First-principles data

[HSE06 hybrid DFT] SrPr2O4 [Pnma] (remark: 4f levels left out): calculated band gap = 4.66 eV